Calculated properties

* 4H-silicon carbide (#186), Sb substituting for Si (Sb_Si), 4H phase, 1×10²⁰ cm⁻³ defects on Si h sites, charge state +1, at 300 K, within the RTA, without free-carrier scattering: r²SCAN + T-matrix and Boltzmann transport (remark: this method missed its lab check on dopants that give free carriers; the defect's scattering is probably a little low) frequency below which phonons carry 50% of the heat 2.6 THz, phonon MFP at 50% thermal conductivity accumulation 1100 nm
* wurtzite AlN (P63mc), W on Al's site, charge +1, 2 unpaired electrons, no free-carrier scattering, 1e20 defects/cm³, 300 K, relaxation-time approximation: PBEsol (partly with r²SCAN force constants) + T-matrix and Boltzmann transport (remark: the same calculation in r2SCAN missed its lab check on dopants that give free carriers; the defect's scattering is probably a little low; leaves out scattering by the defect's spin or reorientation) frequency below which phonons carry 50% of the heat 6.9 THz, phonon MFP at 50% thermal conductivity accumulation 41 nm
* monoclinic gallium oxide, Cu in an interstitial position (Cu_i), charge state +1, free-carrier scattering neglected, defect concentration 1 × 10²⁰ cm⁻³, T = 300 K, RTA: PBEsol (partly with r²SCAN force constants) + T-matrix and Boltzmann transport (remark: the same calculation in r2SCAN missed its lab check on dopants that give free carriers; the defect's scattering is probably a little low) frequency below which phonons carry 50% of the heat 2.1 THz, phonon MFP at 50% thermal conductivity accumulation 71 nm
* indium gallium zinc oxide (#160), Ca substituting for Ga (Ca_Ga), modeled as ordered, q = -1 defects at 1E20/cm³, 300 K, single-mode relaxation-time approximation, no phonon scattering by electrons or holes: r²SCAN + T-matrix and Boltzmann transport (remark: this method missed its lab check on dopants that give free carriers; the defect's scattering is probably a little low; the real, disordered material conducts heat much less well) frequency below which phonons carry 50% of the heat 1.6 THz, phonon MFP at 50% thermal conductivity accumulation 230 nm
* diamond (carbon), O at a substitutional site (O_C), charge state +2, free-carrier scattering neglected, defect concentration 1 × 10²⁰ cm⁻³, T = 300 K, RTA: HSE06 (partly with r²SCAN force constants) + T-matrix and Boltzmann transport (remark: the same calculation in r2SCAN missed its lab check on dopants that give free carriers; from a small supercell, whose images affect the defect strongly) frequency below which phonons carry 50% of the heat 6.0 THz, phonon MFP at 50% thermal conductivity accumulation 2000 nm
* alpha-aluminium oxide (R3̄c), Bi at the Al position, neutral defects, 1 × 10²⁰ cm⁻³, 300 K, RTA: PBEsol (partly with r²SCAN force constants) + T-matrix and Boltzmann transport (remark: the same calculation in r2SCAN missed its lab check; may not be converged in the phonon mesh) frequency below which phonons carry 50% of the heat 5.4 THz, phonon MFP at 50% thermal conductivity accumulation 25 nm